At the r2SCAN meta-GGA level, a Lu2Fe3Ru(10-10) slab [No. 194] shows a surface energy γ of 1.64 J/m².